DFT results

crystal  symmetry  case  method  result
cubic W  #223  substitutional Au dopant, the lowest of the inequivalent sites  r2SCAN  q_Bader(Au) -1.35 e; Au magnetic moment 0 μ_B; relaxation volume ΔV_rel -0.5 Å³; shortest gold-tungsten distance 2.84 Å
tetragonal N3 Nb4  #139  Au substitutional on N, the lowest of the inequivalent sites  r2SCAN  q_Bader(Au) -1.33 e; Au magnetic moment 0 μ_B; relaxation volume ΔV_rel 18.0 Å³; shortest gold-niobium distance 2.48 Å; shortest gold-nitrogen distance 3.10 Å